First-principles data

## Sr2NiAsN in P4/mmm
DFT-r2SCAN results
interband contribution to ε_2 at 3 eV: 6.2
interband contribution to ε_2 at 5 eV: 6.6

## C14H15BrO in P21
DFT-HSE06 results
theoretical E_g: 4.25 eV

## YSc4Pt5 in P4/mmm
DFT-r2SCAN results
D(E_F) with spin-orbit interaction: 0.45 per eV per atom
cohesive energy with SOC: 5.86 eV atom⁻¹

## BeGeSb2 in I-42d
r²SCAN+rVV10 results
E_above_hull: 15 meV atom⁻¹
E_coh: 3.37 eV atom⁻¹
mass per unit volume: 5.38 g/cc
formation energy E_f calculated with spin–orbit coupling (SOC): 0.016 eV atom⁻¹

## CaAl2Ge2O8 in P-3
r²SCAN shifted to the HSE06 gap results
lowest photon energy with direct absorption coefficient α_dir ≥ 1 μm⁻¹: 6.20 eV
theoretical excess of the optical onset over the energy gap: 0.54 eV
lowest photon energy with direct absorption coefficient α_dir ≥ 10 μm⁻¹: 6.91 eV
direct absorption coefficient at 589 nm: 0.00 per μm
maximum theoretical PV efficiency for a 0.5-micrometer-thick absorber (direct absorption only): 0.0 %

## K6OTe2 in P-3m1
r²SCAN+rVV10 results
effective mass of holes in the a–b plane: 6.8 mₑ
m_h* along c: 5.7 mₑ

## AgPtAsO6 in P-31c
DFT-r2SCAN results
single-crystal elastic constant C11: 296 GPa
single-crystal elastic constant C12: 144 GPa
single-crystal elastic constant C13: 64.0 GPa
single-crystal elastic constant C33: 120 GPa
single-crystal elastic constant C44: 14.9 GPa
single-crystal elastic constant C15: -17.4 GPa

## D019 ZrNi3 in P63/mmc
DFT-r2SCAN results
ω_p: 2.44 eV
square root of the mean-square Fermi velocity: 2.67 ×10⁵ m/s
ρ_0 × λ: 30.8 ×10⁻¹⁶ Ω m²
smallest intraband plasma frequency: 2.15 eV
ħω_p (max): 2.92 eV
product of bulk resistivity and mean free path (ρ_0λ) along the optimal axis: 17.7 ×10⁻¹⁶ Ω m²

## Rb2Np2ZrS6 in C2/m
r²SCAN+rVV10 results
effective mass of holes in the b direction: 0.57 mₑ
effective hole mass parallel to a: 0.65 mₑ

## Cs4PbF6 in R-3c
DFT-r2SCAN results
average volume of cesium atoms by Bader partitioning: 35.9 Å^3
average volume of lead atoms by Bader partitioning: 20.1 Å^3
average volume of fluorine atoms by Bader partitioning: 17.7 Å^3

## MgRh2Sb in Fm-3m
DFT-r2SCAN results
absolute value of the spin moment μ_S at the Rh site (SOC included): 0.41 μB
net μ_spin (SOC): 0.87 μB per formula unit

## C32H36FeN4 in P-1
r²SCAN+rVV10 results
energy separation between the spin-up and spin-down valence band maxima: 0.70 eV
energy of the other spin channel's band edge above the conduction band minimum: 0.00 eV

## Sc3Hf in Imm2
DFT-r2SCAN results
average net Bader charge per Sc atom: 0.90 e
average net Bader charge per Hf atom: -2.70 e

## V4P3 in Cmcm
DFT-r2SCAN results
average volume of vanadium atoms by Bader partitioning: 9.8 Å^3
average volume of phosphorus atoms by Bader partitioning: 17.8 Å^3

## Rb3Ti2Cl9 in Cmc2_1
r²SCAN+U+rVV10 results
average net Bader charge per Rb atom: 0.88 e
average net Bader charge per Ti atom: 1.90 e
average net Bader charge per Cl atom: -0.72 e

## La4Au5Zn3 in Pm
DFT-r2SCAN results
average volume of lanthanum atoms by Bader partitioning: 22.2 Å^3
average volume of gold atoms by Bader partitioning: 27.2 Å^3
average volume of zinc atoms by Bader partitioning: 17.9 Å^3

## Y3CuAl3Sn2 in P-62m
DFT-r2SCAN results
maximum ρλ over the transport axes: 26.0 ×10⁻¹⁶ Ω m²

## Mn2Fe3Ga3 in Pmmm
DFT-r2SCAN results
interband contribution to ε_2 at 3 eV: 12
interband contribution to ε_2 at 5 eV: 8.2

## NaPb2InCl6 in R3
DFT-HSE06 results
theoretical min. direct gap: 3.46 eV
theoretical energy gap including spin-orbit interaction: 2.86 eV
theoretical direct band gap with SOC: 3.05 eV

## BiPO4 in P21/m
DFT-r2SCAN results
electron effective mass: 0.66 mₑ

## Rb2YAcO4 in P2/m
DFT-HSE06 results
theoretical E_g: 4.15 eV

## NaAgNpBr6 in P-31c
r²SCAN+rVV10 results
μ_0M: 0.13 T

## VNi6Ga in P4/mmm
DFT-r2SCAN results
ΔE_f: -0.28 eV atom⁻¹

## Mg2CoRuAs2 in Ibam
DFT-r2SCAN results
electronic DOS at the Fermi energy: 0.54 per eV per atom